Computed values

DFT-PBE predicts that L10 FeNi (101) in #123 (d_slab = 12.3 Å) has a density of electronic states g(E) within roughly 0.2 eV on either side of the Fermi level of 0.820 states/eV per atom, a spin polarization P close to the Fermi level of -57.56 % and a maximum spin magnetic moment on a single atom of 2.816 μB.

DFT-r2SCAN gives Ti substituting for Sc (TiSc) (site 2 of 2) in tetragonal InSc2YN4 in #119 (dopant: Ti, 25%) a computed largest energy gap near the Fermi level of 0.756 eV and a computed energy gap between occupied and unoccupied states of 0.000 eV.

HSE06@PBE gives a neutral missing S atom (VS) (site 3 of 3) in trigonal ZnCd3S3Se in #156 (supercell of 32 atoms) a computed largest energy gap near the Fermi level of 1.743 eV and a computed energy gap between occupied and unoccupied states of 1.743 eV.

DFT-PBEsol predicts that hexagonal MoTaCN (11-20) in #187 (d_slab = 5.8 Å) has a density of electronic states g(E) within roughly 0.2 eV on either side of the Fermi level of 0.533 states/eV per atom.

TPSS gives As substituting for C (site 6 of 6) in ZrSiC2 in P3m1 (1 in 18) (remark: doubtful: it includes the strain energy of another functional's geometry) a ΔE_sub of -0.48 eV.

RPBE predicts that hexagonal tin (0001) in #194 (23.0 Å slab, dangling bonds saturated with H) has an E_vac − EF of 4.30 eV.

DFT-PBE gives tetragonal Zn2CdS3 (100) in #119 (d_slab = 7.9 Å) an ionization potential of 5.97 eV.

vdW-DF-cx gives a 2D form of monoclinic Sn2GeZnO4 in #6 (2-layer-thick film) (remark: doubtful) a conduction band minimum below the vacuum level of 2.85 eV.

DFT-PBEsol predicts that rock-salt magnesium sulfide (110) (d_slab = 9.2 Å) has a nearest-neighbor distance averaged over all atoms of 2.509 Å, an extent of the slab's atomic coordinates along the surface normal of 7.416 Å and a minimum nearest-neighbour distance of 2.447 Å.

PBE+D3(BJ) predicts that a sheet of VSnSe4 in P2/m (1 layer) has an E_vac − EF of 5.42 eV.

SevenNet-l3i5 (machine-learned potential) predicts that O substituting for N (ON) (site 1 of 3) in rhombohedral Sc4YN5 in #166 (on 1 of 15 sublattice sites) has a ΔE_sub of -3.20 eV.

DFT-r2SCAN gives a neutral Ru vacancy (next to 1 Ge, 6 Ru and 6 Si) in Ru4GeSi3 in R3 (32-atom cell, from the pure elements) (remark: doubtful: it includes the strain energy of another functional's geometry) a formation enthalpy of 1.77 eV.

PBE+D3 predicts that Cd substituting for Ga (CdGa) in rhombohedral Al3GaO6 in #148 (on 1 of 4 sublattice sites) has a net spin magnetic moment per cell of 1 μB and a maximum spin magnetic moment on a single atom of 0.107 μB.

DFT-r2SCAN predicts that orthorhombic WHfO4 (010) in #47 (d_slab = 3.4 Å) has a density of electronic states g(E) within roughly 0.2 eV on either side of the Fermi level of 0.438 states/eV per atom.

DFT-HSE06 gives a 2D form of trigonal Zn2PBr in #156 (4-layer-thick film) (remark: doubtful) an ionization potential of 4.26 eV.

DFT-PBEsol predicts that trigonal Cd3SSe2 in #164 (remark: doubtful) has a density of electronic states g(E) within roughly 0.4 eV on either side of the Fermi level of 0.152 states/eV per atom.